Crystal; Symmetry; System; Method; Remark; Result
trigonal Al3CoRhRu; #156; -; DFT (PBEsol); -; B_0 209 GPa
triclinic B2ClF9Ni2; #1; long dopant–dopant distance; r2SCAN+rVV10; not the ground state; "computed width of the largest electronic gap close to E_F 2.358 eV; computed energy separation between the highest filled and lowest empty states 2.358 eV"
orthorhombic HfS3SeSn; #44; (110) facet, t_film = 10.4 Å; HSE12s; -; computed min. direct gap 1.704 eV
rhombohedral Cl6IrLi2; #148; freestanding sheet, 2-layer stack; rVV10; -; magnetic moment 0.11 μB per atom
tetragonal Fe2O7Sr3; #139; N_O defect (site 1 of 3), 1/28 substitution; r2SCAN+rVV10; doubtful: it includes the strain energy of another functional's geometry; energy of substitution 4.48 eV
Pt2NiZn; I4/mmm; (100) surface, 9.7 Å film; DFT (r2SCAN); -; "density of electronic states g(E) within roughly 0.2 eV on either side of the Fermi level 0.610 states/eV per atom; spin polarization near the Fermi level -40.06 %; largest atomic spin magnetic moment 1.105 μ_B"
Pt5Pd; P4/mmm; (110) surface, 3.9 Å film; DFT (r2SCAN); doubtful; density of electronic states g(E) within roughly 0.2 eV on either side of the Fermi level 1.653 states/eV per atom
orthorhombic NbNiSi; #62; -; DFT (r2SCAN); -; "density of electronic states g(E) within roughly 0.4 eV on either side of the Fermi level 0.587 states/eV per atom; polycrystalline shear modulus in the Voigt-Reuss-Hill approximation 105.4 GPa; Young's modulus (Voigt–Reuss–Hill average) 272.8 GPa; Hill-averaged Poisson ratio 0.295; longitudinal sound speed in the polycrystalline material 6.980 km s⁻¹; shear sound speed (polycrystalline) 3.767 km s⁻¹"
tetragonal Al5NiTi; #123; -; DFT (PBEsol); -; V/N 15.1 Å³ per atom
Pb3SnSe3Te; P4mm; (110) surface, 6.3 Å film; hybrid DFT (HSE06); doubtful: it includes the strain energy of another functional's geometry; γ_surf 0.10 J/m2
KV2Br6; P-31m; -; DFT (PBEsol); -; "density of electronic states g(E) within roughly 0.4 eV on either side of the Fermi level 0.688 states/eV per atom; spin polarization near the Fermi level 100 %; largest atomic spin magnetic moment 2.179 μ_B"
MoCl3Br; Immm; -; rVV10; -; "density of electronic states g(E) within roughly 0.4 eV on either side of the Fermi level 0.602 states/eV per atom; maximum zone-centre phonon frequency ω_max of the modelled cell 364.6 cm⁻¹"
tetragonal NiPt14V; #123; neutral v_Pt defect (site 2 of 5), supercell of 32 atoms; DFT (r2SCAN); -; "density of electronic states g(E) within roughly 0.4 eV on either side of the Fermi level 1.181 states/eV per atom; spin polarization near the Fermi level 0.72 %; largest atomic spin magnetic moment 1.383 μ_B"
famatinite-type Ga3InN4; -; (100) facet, t_film = 6.9 Å; DFT (r2SCAN); -; ionization energy 5.04 eV
In4AlSb5; I-4m2; -; r2SCAN+rVV10; -; computed min. direct gap 0.455 eV
Hf3ZrC2N2; R3m; (11-20) surface, 6.5 Å film; DFT (r2SCAN); -; "avg. NN distance r_NN 2.130 angstrom; film thickness measured between the outermost atomic centers 4.872 angstrom; shortest interatomic distance d_min 2.093 angstrom"